Computed values

Within r2SCAN meta-GGA, C at the coincidence boundary between Cu (111) and W (110) (ground-state site, 1 solute atom / 1.11 nm², 10:8 surface-cell match, in-plane rotation 5.3°, strain in W -0.3% and -2.3%) (remark: an idealized interface, with no sites tried inside the W) is found to have a nearest Cu neighbour distance from the C solute of 1.93 Å, a nearest W neighbour distance from the C solute of 2.05 Å, an atoms-in-molecules (AIM) charge of the C solute atom of -1.40 e and a Voronoi volume of the C solute of 8.4 Å^3.